DFT results

r²SCAN+rVV10 run on amorphous Zn₀.₆Ga₀.₄O₁.₂ (remark: a learned potential made the glass; this method failed its lab check; its conductivities tend to be low) finished: AF thermal conductivity at 100 K = 0.467 W m⁻¹ K⁻¹, AF thermal conductivity at 150 K = 0.596 W m⁻¹ K⁻¹, AF thermal conductivity at 200 K = 0.679 W m⁻¹ K⁻¹, AF thermal conductivity at 250 K = 0.735 W m⁻¹ K⁻¹, AF thermal conductivity at 400 K = 0.821 W m⁻¹ K⁻¹, AF thermal conductivity at 500 K = 0.846 W m⁻¹ K⁻¹
r²SCAN+rVV10 run on amorphous Si₀.₅₆Ca₀.₃₂Y₀.₁₂O₁.₆₂ (remark: a learned potential made the glass; this method failed its lab check; its conductivities tend to be low) finished: AF thermal conductivity at 100 K = 0.433 W m⁻¹ K⁻¹, AF thermal conductivity at 150 K = 0.580 W m⁻¹ K⁻¹, AF thermal conductivity at 200 K = 0.675 W m⁻¹ K⁻¹, AF thermal conductivity at 250 K = 0.740 W m⁻¹ K⁻¹, AF thermal conductivity at 400 K = 0.851 W m⁻¹ K⁻¹, AF thermal conductivity at 500 K = 0.890 W m⁻¹ K⁻¹
r²SCAN+rVV10 run on amorphous Zr₀.₅₁Bi₀.₃Ti₀.₁₉O₁.₈₅ (remark: a learned potential made the glass; this method failed its lab check; its conductivities tend to be low) finished: AF thermal conductivity at 600 K = 0.933 W m⁻¹ K⁻¹
r²SCAN+rVV10 run on amorphous Hf₀.₅₄Ti₀.₄₆Ox (remark: a learned potential made the glass; this method failed its lab check; its conductivities tend to be low) finished: AF thermal conductivity at 600 K = 1.10 W m⁻¹ K⁻¹
r²SCAN+rVV10 run on amorphous Hf₀.₅Zr₀.₂₉Y₀.₂₁O₁.₉ (remark: a learned potential made the glass; this method failed its lab check; its conductivities tend to be low) finished: AF thermal conductivity at 600 K = 1.02 W m⁻¹ K⁻¹
r²SCAN+rVV10 run on amorphous Si₀.₆K₀.₂₁Ca₀.₁₉O₁.₄₉ (remark: a learned potential made the glass; the cells have voids; this method failed its lab check; its conductivities tend to be low) finished: AF thermal conductivity at 100 K = 0.384 W m⁻¹ K⁻¹, AF thermal conductivity at 150 K = 0.501 W m⁻¹ K⁻¹, AF thermal conductivity at 200 K = 0.576 W m⁻¹ K⁻¹, AF thermal conductivity at 250 K = 0.629 W m⁻¹ K⁻¹, AF thermal conductivity at 400 K = 0.721 W m⁻¹ K⁻¹, AF thermal conductivity at 500 K = 0.755 W m⁻¹ K⁻¹
r²SCAN+rVV10 run on amorphous Al₀.₆₇Sc₀.₃₃Ox (remark: a learned potential made the glass; this method failed its lab check; its conductivities tend to be low) finished: AF thermal conductivity at 100 K = 0.555 W m⁻¹ K⁻¹, AF thermal conductivity at 150 K = 0.866 W m⁻¹ K⁻¹, AF thermal conductivity at 200 K = 1.10 W m⁻¹ K⁻¹, AF thermal conductivity at 250 K = 1.27 W m⁻¹ K⁻¹, AF thermal conductivity at 400 K = 1.55 W m⁻¹ K⁻¹, AF thermal conductivity at 500 K = 1.64 W m⁻¹ K⁻¹
r²SCAN+rVV10 run on amorphous Sb47Ge23Te30 (remark: a learned potential made the glass; this method failed its lab check; its conductivities tend to be low) finished: AF thermal conductivity at 100 K = 0.149 W m⁻¹ K⁻¹, AF thermal conductivity at 150 K = 0.155 W m⁻¹ K⁻¹, AF thermal conductivity at 200 K = 0.157 W m⁻¹ K⁻¹, AF thermal conductivity at 250 K = 0.158 W m⁻¹ K⁻¹, AF thermal conductivity at 400 K = 0.160 W m⁻¹ K⁻¹, AF thermal conductivity at 500 K = 0.160 W m⁻¹ K⁻¹
r²SCAN+rVV10 run on amorphous Ge₀.₃₆As₀.₂₈Te₀.₂₆S₀.₁ (remark: a learned potential made the glass; this method failed its lab check; its conductivities tend to be low) finished: AF thermal conductivity at 100 K = 0.157 W m⁻¹ K⁻¹, AF thermal conductivity at 150 K = 0.166 W m⁻¹ K⁻¹, AF thermal conductivity at 200 K = 0.170 W m⁻¹ K⁻¹, AF thermal conductivity at 250 K = 0.172 W m⁻¹ K⁻¹, AF thermal conductivity at 400 K = 0.175 W m⁻¹ K⁻¹, AF thermal conductivity at 500 K = 0.175 W m⁻¹ K⁻¹
r²SCAN+rVV10 run on amorphous S₀.₄Ge₀.₃₅Sb₀.₂₅ (remark: a learned potential made the glass; this method failed its lab check; its conductivities tend to be low) finished: AF thermal conductivity at 100 K = 0.159 W m⁻¹ K⁻¹, AF thermal conductivity at 150 K = 0.172 W m⁻¹ K⁻¹, AF thermal conductivity at 200 K = 0.178 W m⁻¹ K⁻¹, AF thermal conductivity at 250 K = 0.181 W m⁻¹ K⁻¹, AF thermal conductivity at 400 K = 0.185 W m⁻¹ K⁻¹, AF thermal conductivity at 500 K = 0.186 W m⁻¹ K⁻¹
r²SCAN+rVV10 run on amorphous Sc₀.₂₉Ti₀.₂₇Zr₀.₂₅La₀.₁₉O₁.₇₆ (remark: a learned potential made the glass; this method failed its lab check; its conductivities tend to be low) finished: AF thermal conductivity at 100 K = 0.446 W m⁻¹ K⁻¹, AF thermal conductivity at 150 K = 0.646 W m⁻¹ K⁻¹, AF thermal conductivity at 200 K = 0.790 W m⁻¹ K⁻¹, AF thermal conductivity at 250 K = 0.892 W m⁻¹ K⁻¹, AF thermal conductivity at 400 K = 1.05 W m⁻¹ K⁻¹, AF thermal conductivity at 500 K = 1.10 W m⁻¹ K⁻¹
r²SCAN+rVV10 run on amorphous Sb₀.₅₇Se₀.₃Ge₀.₁₃ (remark: a learned potential made the glass; this method failed its lab check; its conductivities tend to be low) finished: AF thermal conductivity at 600 K = 0.164 W m⁻¹ K⁻¹
r²SCAN+rVV10 run on amorphous tin-arsenic-antimony-tellurium (10 at.% Sn, 50 at.% As, 10 at.% Sb and 30 at.% Te) (remark: a learned potential made the glass; this method failed its lab check; its conductivities tend to be low) finished: AF thermal conductivity at 600 K = 0.156 W m⁻¹ K⁻¹
r²SCAN+rVV10 run on amorphous S₀.₆₇Si₀.₃₃ (remark: a learned potential made the glass; this method failed its lab check; its conductivities tend to be low) finished: AF thermal conductivity at 600 K = 0.257 W m⁻¹ K⁻¹
r²SCAN+rVV10 run on amorphous Si30Ge19S37Te14 (remark: a learned potential made the glass; this method failed its lab check; its conductivities tend to be low) finished: AF thermal conductivity at 600 K = 0.208 W m⁻¹ K⁻¹
r²SCAN+rVV10 run on amorphous Al₀.₅₆Zr₀.₃₉Ti₀.₀₅O₁.₇₂ (remark: a learned potential made the glass; this method failed its lab check; its conductivities tend to be low) finished: AF thermal conductivity at 600 K = 1.37 W m⁻¹ K⁻¹